According to DFT (LDA), Ba3Sb2O8 (R-3m) (-1.2% biaxial strain in the (0001) plane) has a theoretical smallest direct gap of 2.809 eV.
According to M05-2X, AlS₂Sb₃Se₂Te₂ (Cm) has a theoretical smallest direct gap of 3.297 eV.
According to TASK, Cs2LiAlCl6 (Fm-3m) (+1.5% biaxial strain in the (111) plane) has a theoretical smallest direct gap of 6.442 eV.
According to DFT-PBEsol, O₉W₂Y₂ (P-1) (lattice parameters set to La₂W₂O₉ values) has a theoretical smallest direct gap of 3.021 eV.
At the WC level, YInO2S (P4mm) shows a theoretical smallest direct gap of 1.886 eV.
According to RS-DDH+SOC, GaAlN2 (R3m) (+2% biaxial strain in the (10-10) plane) has a theoretical smallest direct gap of 3.872 eV.
At the HSEsol level, CdPbSSe (P3m1) (lattice parameters set to PbHgSSe values) shows a theoretical smallest direct gap of 2.017 eV.
At the B1WC level, Bi₂F₈Mg (C2/m) shows a theoretical smallest direct gap of 6.506 eV.
According to DD-RSH-CAM, In2GaF5 (I4mm) (+1% uniaxial strain along [110]) has a theoretical smallest direct gap of 4.768 eV.
At the GW (G0W0@r2SCAN) level, C₂GeSi (P-4m2) (4 GPa) shows a theoretical smallest direct gap of 2.790 eV.
According to SCAN0, CdK₂S₄Sn (I-42m) ((110) in-plane biaxial strain of +1.5%, no out-of-plane cell relaxation) has a theoretical smallest direct gap of 4.119 eV.
At the GW (G0W0@r2SCAN) level, Rb2Li2ZnCdSe4 (C222) shows a theoretical smallest direct gap of 3.213 eV.